DFT results

formula & symmetry & theory & result \\
\hline
monoclinic InSeO₃F & P2₁/m & hybrid DFT (HSE06) & hole effective mass m$_h$* harmonically averaged over directions 1.520 m0 \\
tetragonal In$_2$AuTi & P4/mmm & DFT-PBEsol & ΔE$_f$ -0.3 eV/atom \\